DFT results

Se4 Sn1 Ta1 Te2 Zr1 (space group Cm); PBEsol; average bond length from Sn to its 6 closest atoms: 2.840 Å; average bond length from Zr to its 6 closest atoms: 2.745 Å